Simulation summary

When a freestanding 1.89 nm thick membrane with (110) surface orientation, made of AlRh (Pm-3m) (9-layer slab) is calculated with PBEsol on rescaled r2SCAN geometries (remark: this method missed its lab check on elements' work functions), the electron work function is 4.98 eV.

When the reaction 7/3 AlH3(N(CH3)3)(g) + 1/3 [CuI]3(g) → CuAl2(s) + 1/3 AlI3(g) + 7/3 N(CH3)3(g) + 7/2 H2(g) is calculated with ωB97M(2) with measured sublimation enthalpies and rev-vdW-DF2's formation energy of the solid (remark: the same calculation in ωB97M-V missed its lab check), the ΔH(298 K) of reaction is -0.52 eV.

We ran HSE on the Al<sub>Si</sub>–B<sub>Si</sub> complex in diamond cubic Si (Fd-3m) (charge -1, spin 1/2, about C3v symmetry, nucleus: B with 3 Si at 2.04 Å and 1 Al at 2.28 Å, part of the defect and with the most spin) (remark: probably depends on the cell's size) and found that its boron-11 quadrupole coupling constant (QCC) is 0.95 MHz, its nuclear quadrupole coupling asymmetry η is 0.00, its atomic spin population (Voronoi partitioning) is 0.252 electrons, its l = 0 projected spin population in the atom's PAW sphere is 0.009 electrons and its site-projected net spin of p character (PAW sphere) is 0.124 electrons.

We ran LAK on r2SCAN geometries on an O atom (bonded to 1 In and 3 Ga at 1.92 to 2.51 Å) in low-density a-InGaZnO<sub>4</sub> (ρ = 4.75 g/cm³) (pristine structure from quench run 1) (remark: such values missed their lab check; a learned potential made the glass) and found that its C_Q(¹⁷O) is 3.36 MHz.

We ran TASK on missing O atom with 2 H atoms added, near the boundary of amorphous HfO<sub>2</sub> on amorphous InGaZn<sub>4</sub>O<sub>7</sub> (1.8 angstroms inside the HfO<sub>2</sub> (amorphous) from interface 1) (remark: one site in one model; the passivant doesn't stay bonded at the defect; the same calculation in HSE06 missed its lab check) and found that its (+4/+2) charge transition level above the VBM of amorphous InGaZn<sub>4</sub>O<sub>7</sub> is 2.20 eV.

We ran rev-vdW-DF2 on Al–C<sub>2</sub>H<sub>5</sub> bond cleavage in Al(Me-amd)(C<sub>2</sub>H<sub>5</sub>)* to give Al(Me-amd)* and C<sub>2</sub>H<sub>5</sub>* on the Al/Co-terminated (110) surface of CoAl (Me-amd: N,N'-dimethylacetamidinate) and found that its length of the breaking Al-C bond in the transition state is 2.53 Å, its absolute value of the transition-state imaginary frequency, frozen slab is 115 cm^-1, its net Bader charge of the adsorbate at the transition state is 0.63 e and its ZPE correction to the forward barrier is -0.04 eV.

When a Zn atom (bonded to 4 O; 3.51 Å from the defect) at an O vacancy (charge 0; the missing O was bonded to 2 In and 2 Zn; nearest metals Zn at 1.7 Å, In at 1.8 Å, In at 2.1 Å, Zn at 2.9 Å and Zn at 3.5 Å) in amorphous In-Zn oxide (In:Zn = 1:2) is calculated with LAK on r2SCAN geometries (remark: such values missed their lab check; a learned potential made the glass; it may ionize in a larger cell), the ⁶⁷Zn quadrupolar coupling constant C_Q is -12.8 MHz.

When Cl<sub>2</sub> adsorbed on bare rutile-phase TiO<sub>2</sub>(110) (molecular adsorption, coverage 0.87 nm⁻²) is calculated with r2SCAN+rVV10 (remark: not checked against measurements; depends on the slab's thickness), the adsorption energy (negative if bound) is -0.58 eV.

We ran GGA-PBEsol on Nd-substituted, oxygen-deficient TiO<sub>2</sub> (α-PbO<sub>2</sub> type, 2 Ti replaced and 1 O removed per 8 f.u.) (most stable of the configurations tested, unstressed) (remark: the same calculation in r2SCAN+rVV10 missed its lab check; the rutile cell is partly reconstructed; the α-PbO2-type cell is probably only metastable; the α-PbO2-type cell is partly reconstructed; these methods wrongly put other TiO2 phases below rutile; the α-PbO2-type cell's phonons weren't tested) and found that its energy with the rutile phase taken as zero is -144.0 meV per formula unit.

We ran harmonic transition-state theory on RPBE//rev-vdW-DF2 on the dissociation of adsorbed CH<sub>2</sub>C(O)CHC(CH<sub>2</sub>)O into adsorbed CH<sub>2</sub>C(O)CHC(CH)O and H on Co(0001) and found that its log10 of the forward rate coefficient in s⁻¹ at 200 °C is 4.9, its log10 of the forward rate coefficient in s⁻¹ at 300 °C is 6.4, its log10 of the forward rate coefficient in s⁻¹ at 400 °C is 7.5 and its log10 of the reverse rate constant in s⁻¹ at 300 °C, per site at unit coverages is 8.4.

When one N2 molecule in fluorosilicate glass (SiOF) with 7% F (modelled as Si36F8O68) (at one cell's lowest site, centred 3.04 Å from the nearest atom of the undisturbed glass, closest contact N to F 3.05 Å, at rest) is calculated with r2SCAN+rVV10 (remark: the glass is a bond-switching model), the overall charge on the molecule by Bader partitioning is 0.00 e, the internuclear distance of the molecule's bond is 1.113 Å, the Δr<sub>max</sub> of the host atoms is 0.06 Å and the glass strain energy is 0.00 eV.

When Mn<sub>Si</sub> in beta-N<sub>4</sub>Si<sub>3</sub> (P6<sub>3</sub>/m) (charge -1, spin 2, about Cs symmetry, nucleus: N with 2 Si at 1.69 Å and 1 Mn at 1.89 Å, 1.89 Å from the atom with the most spin) is calculated with DD-PBE0 on HSE06 geometries, the isotropic ¹⁴N hfcc is -0.71 MHz, the ¹⁴N anisotropic hyperfine constant b (A∥ = a + 2b) is 0.97 MHz, the ¹⁴N quadrupole coupling constant e²qQ/h is -1.81 MHz and the atomic spin population (Voronoi partitioning) is 0.051 electrons.

We ran rev-vdW-DF2 on the reaction Ni(acac)* + H* → Ni* + Hacac* on Ni/Si-terminated NiSi(111) (Hacac: acetylacetone (enol), acac: acetylacetonate) (remark: this method puts whole depositions too far uphill) and found that its reaction energy relative to isolated adsorbed species, without coadsorbate interactions is 0.75 eV.

We ran rev-vdW-DF2 on substitutional N at a site 1.2 Å below the Rh(110) surface (N does not stay on-site when relaxed) (remark: this method missed its lab check on pure metals; metastable, as a structure with a displaced host atom lies lower) and found that its E<sub>form</sub>(N_Rh) with respect to NH<sub>3</sub>(g) − 3/2 H<sub>2</sub>(g) and solid Rh is 1.74 eV and its segregation energy relative to the equivalent site 5.2 Å below the surface (negative if this site is favored) is -1.66 eV.

When a C atom (in C3H7Cl2Si; bonded to 2 H, C and Si) of reacted Si(nPr)Cl3 (split into C3H7Cl2Si (on Cu) and Cl (on Cu)) on bare (111)-oriented copper surface (at a coverage of 1.14/nm²) is calculated with r2SCAN ΔSCF on r2SCAN+rVV10 geometries (remark: its lab check passed, but had no case like this; other products may be lower), the Fermi-referenced C 1s XPS binding energy calibrated to a single measured peak is 283.85 eV.

When gaseous Ni(OH)(acac) (name: (acetylacetonato)(hydroxo)nickel) is calculated with ωB97M-V//ωB97X-D3(BJ) (remark: spin-contaminated), the C 2p contribution to the orbital from which the electron is removed in vertical ionisation is 59 %, the O 2p contribution to the orbital from which the electron is removed in vertical ionisation is 35 % and the √⟨r²⟩ of the orbital emptied upon vertical ionization is 1.7 Å.

We ran r²SCAN on NTa (P-6m2) (structure type WC, tensile axis ∥ [10-11], other σ<sub>ij</sub> = 0) and found that its lowest phonon frequency at 10% tensile strain (small-supercell wavevectors, translational modes excluded, negative if imaginary) is 3.05 THz.

When a shorted capacitor of polar (Pca21) HfO2 (001) between N-ended ZrN(111) electrodes (8 cation planes thick, rock-salt ZrN strained to fit the film, abrupt single-domain model, polarization counted from cubic fluorite) is calculated with r2SCAN+rVV10 (remark: the same calculation in HSE06 missed its lab check; the electrode is strained by up to 6.9%; an electrode reconstructed), the Φ<sub>n</sub> (P pointing away from the interface) is 2.59 eV, the electron SBH at the interface on the head side of the polarization vector is 3.79 eV, the hole injection barrier at the electrode from which the polarization points away is 2.45 eV and the hole barrier height for polarization directed toward the interface is 1.24 eV.

We ran PBEsol + transition-state theory with r2SCAN vibrations on RhSi (Pnma) (0.2 at.% excess Rh) (remark: the same calculation in r2SCAN missed its lab check on diffusion in compounds; a lower path may exist) and found that its local Arrhenius slope −k<sub>B</sub> ∂ln D/∂(1/T) at 300 °C for net-transport, non-tracer D of Si along c is 1.80 eV, its base-10 logarithm of the net-transport diffusion coefficient of silicon along [001], as distinct from its tracer value, in cm²/s at 100 °C is -29.6, its base-10 logarithm of the net-transport diffusion coefficient of silicon along [001], as distinct from its tracer value, in cm²/s at 300 °C is -21.1 and its base-10 logarithm of the net-transport diffusion coefficient of silicon along [001], as distinct from its tracer value, in cm²/s at 400 °C is -18.8.

We ran ωB97X-D3(BJ) on gaseous MoCp2(NH2)2 (name: diamidobis(cyclopentadienyl)molybdenum) and found that its Hirshfeld atomic charge of Mo is 0.57 e, its charge on each cyclopentadienyl moiety by Hirshfeld partitioning is -0.04 e and its partial charge carried by each NH₂ moiety in the Hirshfeld scheme is -0.25 e.

When Mn<sub>Nb</sub> in Nb (Im-3m) is calculated with r²SCAN (remark: it's magnetic in only some functionals), the relaxation volume in a 216-site supercell is -4.2 Å³, the distance from the point-defect atom to the closest niobium atom is 2.86 Å, the Bader charge on the Mn point-defect atom is -0.36 e and the local magnetic moment of the Mn defect atom, positive when parallel to the cell's total moment is 3.34 Bohr magnetons.

We ran r²SCAN on vacancy-assisted diffusion of substitutional Sb on Si sites in 4H-CSi (P6<sub>3</sub>mc) (path: the lowest for long-range travel within one plane, charge +1) (remark: a rival form or path lies close; the supercell may bias an open shell's anisotropy; not checked against measurements) and found that its migration energy E<sub>m</sub> at ΔV/V<sub>0</sub> = -1.5% (hydrostatic) is 6.164 eV, its migration energy E<sub>m</sub> at ΔV/V<sub>0</sub> = +1.5% (hydrostatic) is 5.683 eV, its diffusion barrier at -2% equibiaxial strain in the (001) plane is 6.611 eV, its diffusion barrier at +2% equibiaxial strain in the (001) plane is 5.281 eV, its E<sub>m</sub> under [100] uniaxial stress at -1% strain (most favourable orientation) is 6.075 eV and its E<sub>m</sub> under [100] uniaxial stress at +1% strain (most favourable orientation) is 5.835 eV.

When a C atom (bonded to 2 N, and to 3 Ru of the surface) of intact adsorbed 1,3-dimethylimidazol-2-ylidene on bare (0001)-oriented ruthenium surface (at a coverage of 0.99/nm²) is calculated with r2SCAN+rVV10, the internuclear distance of the carbon-nitrogen bond is 1.46 Å, the d<sub>min</sub>(C_ads–Ru_surf) is 2.12 Å, the longest C–Ru(surf) bond length is 2.35 Å and the vertical position with respect to the top non-H surface atom prior to adsorption is 1.6 Å.

We ran r²SCAN on polar orthorhombic (Pca21) ZrO2 with Y on 3.12% of the cation sites and Ta on 3.12% of the cation sites (stress-free, one quasi-random Zr30YTaO64 cell, single domain, axis 1 the long one and 3 along the polarization as counted from fluorite) (remark: not checked against measurements) and found that its elastic modulus C44 is 85 GPa, its elastic modulus C55 is 82 GPa and its elastic modulus C66 is 119 GPa.

We ran scalar-relativistic r2SCAN on an isolated pair of neutral Si and Mn atoms (lowest electronic state found, positive if the Mn end is positive) and found that its dipole moment at a separation of 0.45 Å is 1.15 D, its dipole moment at a separation of 0.5 Å is 0.23 D, its dipole moment at a separation of 0.6 Å is 2.47 D, its dipole moment at a separation of 0.7 Å is 0.80 D, its dipole moment at a separation of 0.8 Å is 0.56 D and its dipole moment at a separation of 0.9 Å is 1.90 D.

We ran PW6B95-D3(BJ)//ωB97X-D3(BJ) on the reactant complex of the gas-phase abstraction AlF3 + SiCl3 → AlF2 + SiCl3F (doublet) (remark: not checked against measurements) and found that its enthalpy relative to the separated reactants at 298 K is -53.9 kJ/mol.

When the reaction MoCl5 → MoCl4* + Cl* at a full inhibitor layer of trimethylamine (bound by NMe3 → C3H8N* + ½ H2; 3.3 per nm²) on Mo (110), bare (1.54 nm² surface unit cell, gas-phase pressure of 10 Pa) is calculated with transition-state theory on r2SCAN+rVV10 (remark: not checked against measurements; the inhibitors move aside, over an unknown barrier; with estimated vibrations), the Arrhenius activation energy of the reaction from the adsorbed state at 400 °C is 0.09 eV, the log₁₀ of the Arrhenius prefactor for the surface reaction starting from the adsorbed state, in s⁻¹, at 400 °C is 13.2, the log10 k<sub>fwd</sub> (k<sub>fwd</sub> in s⁻¹, adsorbed reactant) at 400 °C is 12.5, the decadic logarithm of the reverse reaction rate constant, k in s⁻¹, at 400 °C is 11.1 and the log10 of the forward turnover frequency in s⁻¹ at 400 °C, neglecting the reverse reaction is 4.1.

We ran transition-state theory on rev-vdW-DF2//r2SCAN+rVV10 on tricarbonyl(trimethylenemethane)ruthenium adsorbed on a full inhibitor layer of aniline (bound by aniline + OH* → C6H6N* + H2O; 4.2 per nm²) on amorphous HfO<sub>2</sub> surface with an OH density of 6.7 nm⁻² (1.19 nm² surface unit cell, gas-phase pressure of 10 Pa) (remark: not checked against measurements; one patch of a glass that a learned potential made; with estimated vibrations) and found that its log10 θ<sub>eq</sub> of the intact molecule at 250 °C, neglecting reactions is -10.4.

We ran HSE on Cr<sub>Ga</sub> in beta-Ga<sub>2</sub>O<sub>3</sub> (Ga site with 6 O ligands, mean bond length 2.00 Å, net spin moment 1 μB when the charge is +2 and 2 μB when it is +1, metastable geometry at charge +2) (remark: may be a broken-symmetry spin state; such values missed their lab check) and found that its reorganization energy in charge state +2, from the optimized geometry of charge state +1 is 0.70 eV, its Huang–Rhys factor on the q = +2 potential energy surface, starting from the q = +1 structure is 15, its effective vibrational quantum ħΩ at charge +2 along the generalized coordinate Q between charge states +2 and +1 is 35 meV, its reorganization energy in charge state +1, from the optimized geometry of charge state +2 is 1.44 eV, its Huang–Rhys factor on the q = +1 potential energy surface, starting from the q = +2 structure is 34 and its effective vibrational quantum ħΩ at charge +1 along the generalized coordinate Q between charge states +2 and +1 is 38 meV.

When [Fe(H<sub>2</sub>O)<sub>6</sub>]³⁺ + C<sub>2</sub>H<sub>2</sub>N<sub>3</sub>⁻ ⇌ [Fe(C<sub>2</sub>H<sub>3</sub>N<sub>3</sub>)(OH)(H<sub>2</sub>O)<sub>4</sub>]²⁺ + H<sub>2</sub>O in water (ligand, in any protonation state: 1,2,3-triazole) is calculated with r2SCAN-D4/SMD//B3LYP-D4 with 12 explicit outer waters (remark: the same calculation in ωB97M-V/SMD missed its lab check; the method's mean absolute error on like measurements is 1.9 log units), the log10 of the stability constant at 25 °C is 6.9.

When a Ga atom (neighbours O at 1.86, 1.90, 1.92, 1.98 and 2.07 Å; nearest metal Ga at 2.87 Å; 4.14 Å from the defect) at an O vacancy (charge +1; the missing O was bonded to 1 In and 2 Ga; nearest metals Ga at 1.5 Å, Ga at 2.1 Å, In at 2.2 Å, Ga at 3.4 Å and Ga at 3.4 Å) in amorphous In-Ga oxide (In:Ga = 1:2) is calculated with HSE06 on r2SCAN geometries (remark: not checked against measurements; a learned potential made the glass; this method's Ga and In couplings were 30 to 70% too small in two measured radicals; the isotropic part lacks core polarization; this form is never the stable one in HSE06), the isotropic hyperfine parameter for ⁶⁹Ga is 12.4 MHz, the ⁶⁹Ga hyperfine tensor eigenvalue closest to zero is 10.9 MHz, the intermediate-magnitude ⁶⁹Ga A-tensor principal component is 11.2 MHz and the principal ⁶⁹Ga HFCC (largest in magnitude) is 15.2 MHz.

We ran r²SCAN on an O atom (bonded to 2 In and 1 Ga; 3.45 Å from the defect) at interstitial H (charge -1; as a hydroxyl; nearest metals Ga at 2.3 Å, In at 2.6 Å, Ga at 2.7 Å, In at 3.0 Å and Ga at 3.5 Å) in amorphous indium gallium oxide with an atomic In:Ga ratio of 2:1 (remark: not checked against measurements; a learned potential made the glass; it may ionize in a larger cell; metals trap two of the electrons, and in HSE06 such forms are almost never as stable as charge +1; includes a lasting rearrangement of the glass; without the cell's charged background, about 0.2 eV higher per unit of positive charge; with the core hole its sign may differ) and found that its initial-state O 1s core-level binding energy shift relative to the O average in the defect-free film is -0.44 eV and its initial-state oxygen 1s core-electron binding energy minus that of the same atom without the defect is -0.01 eV.